DFT results

When Tb3Cr3Te4 [P4mm] is calculated with DFT-r2SCAN, the cell volume per atom is 24.8 Å³ per atom.
When orthorhombic LaAl4Si3 [Cmcm] is calculated with DFT-r2SCAN, the cell volume per atom is 19.2 Å³ per atom.
When monoclinic Ir3BSb [P21/m] is calculated with r2SCAN+rVV10, the cell volume per atom is 15.3 Å³ per atom.
When FeHfNS2 [P321] is calculated with r2SCAN+rVV10, the cell volume per atom is 15.7 Å³ per atom.